Simulation summary

r2SCAN+rVV10 gives the reaction O-[C4H12NSi]* + AlMe3 → O-AlMe2* + [C4H12NSi]Me (AlMe3 = trimethylaluminium) at a full inhibitor layer of bis(dimethylamino)dimethylsilane (bound by SiMe2(NMe2)2 + H* → SiC4H12N* + C2H7N; 2.1 per nm²) on amorphous SiO₂ with 4.1 OH/nm² (1.45 nm² cell) (remark: one patch of a glass that a learned potential made; the slab has a lower form) a reacting Si-C distance at the transition state of 1.97 Å, a reacting Al-O distance at the transition state of 2.46 Å, a reacting Si-O distance at the transition state of 1.88 Å and a reacting Al-C distance at the transition state of 2.40 Å.